Simulation summary

formula; system; method; remark; result
reaction [B(C3H3O4)(OH)2(H2O)](aq) ⇌ [B(C3H2O4)(OH)2]⁻(aq) + H2O + H⁺(aq); ligand, in any protonation state: malonate; LC-ωPBE-D3(BJ)/SMD//B3LYP-D4 with no outer waters and a literature proton hydration energy; "the same calculation in ωB97M-V/SMD missed its lab check; the method's mean absolute error on like measurements is 4.1 log units"; pKa value at 25 °C -6.1
the aqueous equilibrium [Pt(C3H2O4)(H2O)2] ⇌ [Pt(C3H2O4)(OH)(H2O)]⁻ + H⁺; ligand, in any protonation state: malonate; ωB97M-V/C-PCM//B3LYP-D4 with no outer waters and a literature proton hydration energy; "the same calculation in ωB97M-V/SMD missed its lab check; a structure keeps a stray imaginary mode"; pKa value at 25 °C 2.9
the aqueous equilibrium [Ge(C2H3O2)(C2H4O2)(OH)3] ⇌ [Ge(C2H3O2)2(OH)3]⁻ + H⁺; ligand, in any protonation state: acetate; ωB97M-V/C-PCM//B3LYP-D4 with no outer waters and a literature proton hydration energy; the same calculation in ωB97M-V/SMD missed its lab check; pKa value at 25 °C 1.4
the aqueous equilibrium [Y(C6H5O7)(H2O)5] ⇌ [Y(C6H4O7)(H2O)5]⁻ + H⁺; ligand, in any protonation state: citrate; LC-ωPBE-D3(BJ)/SMD//B3LYP-D4 with no outer waters and a literature proton hydration energy; "the same calculation in ωB97M-V/SMD missed its lab check; the method's mean absolute error on like measurements is 4.1 log units"; pKa value at 25 °C 15.3
[La(NO3)(H2O)7]²⁺(aq) ⇌ [La(NO3)(OH)(H2O)6]⁺(aq) + H⁺(aq); ligand, in any protonation state: nitrate; r2SCAN-D4/SMD//B3LYP-D4 with no outer waters and a literature proton hydration energy; "the same calculation in ωB97M-V/SMD missed its lab check; the method's mean absolute error on like measurements is 4.0 log units"; pKa value at 25 °C 11.4
formation of neutral [Co(C4H3O6)(H2O)3] plus H2O and H⁺ from the [Co(C4H4O6)(H2O)4]⁺ cation in water; ligand, in any protonation state: L-tartrate; LC-ωPBE-D3(BJ)/SMD//B3LYP-D4 with no outer waters and a literature proton hydration energy; "the same calculation in ωB97M-V/SMD missed its lab check; the method's mean absolute error on like measurements is 4.1 log units"; pKa value at 25 °C -2.1
the aqueous equilibrium [As(C6H4O2)(OH)4]⁻ ⇌ [AsO3(C6H5O2)]²⁻ + H2O + H⁺; ligand, in any protonation state: catecholate; ωB97M-V/SMD//B3LYP-D4 with no outer waters and a literature proton hydration energy; "this method missed its lab check; the method's mean absolute error on like measurements is 4.1 log units"; "pKa value at 25 °C 11.7; ΔG° of reaction at 25 °C 66.6 kJ mol⁻¹"
formation of neutral [Pb(C2H3O2)(OH)(H2O)] plus H2O and H⁺ from the [Pb(C2H3O2)(H2O)3]⁺ cation in water; ligand, in any protonation state: acetate; LC-ωPBE-D3(BJ)/SMD//B3LYP-D4 with no outer waters and a literature proton hydration energy; "the same calculation in ωB97M-V/SMD missed its lab check; the method's mean absolute error on like measurements is 4.1 log units"; pKa value at 25 °C 8.6
acid ionization of [Au(C2H3N3)(H2O)3]³⁺ in water to H⁺ and the conjugate base [Au(C2H3N3)(OH)(H2O)2]²⁺; ligand, in any protonation state: 1,2,4-triazole; r2SCAN-D4/SMD//B3LYP-D4 with 12 explicit outer waters; "the same calculation in ωB97M-V/SMD missed its lab check; the method's mean absolute error on like measurements is 2.6 log units"; pKa value at 25 °C -2.9
[Ni(C2H3N3)2(H2O)4]²⁺(aq) ⇌ [Ni(C2H2N3)(C2H3N3)(H2O)4]⁺(aq) + H⁺(aq); ligand, in any protonation state: 1,2,4-triazole; r2SCAN-D4/SMD//B3LYP-D4 with no outer waters and a literature proton hydration energy; "the same calculation in ωB97M-V/SMD missed its lab check; the method's mean absolute error on like measurements is 4.0 log units"; pKa value at 25 °C 5.9
formation of [Sn(C2H4O7P2)(H2O)2]²⁻(aq) and H⁺(aq) from [Sn(C2H6O7P2)(OH)(H2O)]⁻(aq); ligand, in any protonation state: 1-hydroxyethane-1,1-diphosphonate; r2SCAN-D4/SMD//B3LYP-D4 with 12 explicit outer waters; "the same calculation in ωB97M-V/SMD missed its lab check; the method's mean absolute error on like measurements is 2.6 log units"; pKa value at 25 °C -2.4
[Co(NO3)(H2O)5]²⁺(aq) ⇌ [Co(NO3)(OH)(H2O)4]⁺(aq) + H⁺(aq); ligand, in any protonation state: nitrate; PBE0-D3(BJ)/SMD//B3LYP-D4 with 12 explicit outer waters; "the same calculation in ωB97M-V/SMD missed its lab check; the method's mean absolute error on like measurements is 2.2 log units"; pKa value at 25 °C 3.5
[TiF(H2O)5]²⁺(aq) ⇌ [TiF(OH)(H2O)4]⁺(aq) + H⁺(aq); -; PBE0-D3(BJ)/SMD//B3LYP-D4 with no outer waters and a literature proton hydration energy; "the same calculation in ωB97M-V/SMD missed its lab check; the method's mean absolute error on like measurements is 4.1 log units"; pKa value at 25 °C 3.0
formation of neutral [Cd(C4H4O6)(H2O)5] plus H2O and H⁺ from the [Cd(C4H5O6)(H2O)6]⁺ cation in water; ligand, in any protonation state: L-tartrate; ωB97M-V/C-PCM//B3LYP-D4 with no outer waters and a literature proton hydration energy; the same calculation in ωB97M-V/SMD missed its lab check; pKa value at 25 °C 0.8
aqueous equilibrium [Ba(C2H5O7P2)(H2O)6]⁻ ⇌ [Ba(C2H4O7P2)(H2O)4]²⁻ + 2 H2O + H⁺; ligand, in any protonation state: 1-hydroxyethane-1,1-diphosphonate; PBE0-D3(BJ)/SMD//B3LYP-D4 with no outer waters and a literature proton hydration energy; "the same calculation in ωB97M-V/SMD missed its lab check; the method's mean absolute error on like measurements is 4.1 log units"; pKa value at 25 °C 13.8
H⁺ release from aqueous [Mg(C3H3O4)(H2O)4]⁺ to form dissolved [Mg(C3H2O4)(H2O)4]; ligand, in any protonation state: malonate; ωB97M-V/C-PCM//B3LYP-D4 with no outer waters and a literature proton hydration energy; the same calculation in ωB97M-V/SMD missed its lab check; pKa value at 25 °C 1.2
[Ni(C3H4N2)2(H2O)4]²⁺(aq) ⇌ [Ni(C3H4N2)2(OH)(H2O)3]⁺(aq) + H⁺(aq); ligand, in any protonation state: imidazole; ωB97M-V/C-PCM//B3LYP-D4 with no outer waters and a literature proton hydration energy; the same calculation in ωB97M-V/SMD missed its lab check; pKa value at 25 °C 10.0
the aqueous equilibrium [B(C6H5O2)(OH)2] ⇌ [B(C6H4O2)(OH)2]⁻ + H⁺; ligand, in any protonation state: catecholate; ωB97M-V/C-PCM//B3LYP-D4 with no outer waters and a literature proton hydration energy; the same calculation in ωB97M-V/SMD missed its lab check; pKa value at 25 °C 2.5
the aqueous equilibrium [Mn(C2O4)(H2O)4] ⇌ [Mn(C2O4)(OH)(H2O)3]⁻ + H⁺; ligand, in any protonation state: oxalate; ωB97M-V/C-PCM//B3LYP-D4 with no outer waters and a literature proton hydration energy; the same calculation in ωB97M-V/SMD missed its lab check; pKa value at 25 °C 12.1